gaseous Ni(N(CH3)2)Cp by ωB97X-D3(BJ) => dipole moment 0.75 D
gaseous TaCl4(StBu), name: (tert-butanethiolato)tetrachlorotantalum by ωB97M-V without VV10//ωB97X-D3(BJ) => dipole moment 3.51 D
gaseous Si(OH)(OSiH3)2(NHC6H5) by ωB97X-D3(BJ) => dipole moment 0.91 D
gaseous SiCl(NMe2)3 by PBE0-D3(BJ) => dipole moment 2.27 D, HOMO level -6.39 eV, calculated HOMO–LUMO gap 6.09 eV, zero-point vibrational energy 658.8 kJ/mol, entropy at 298 K and standard pressure 533 J/(mol K), wavenumber of the strongest IR-active mode in the harmonic approximation 1031 cm^-1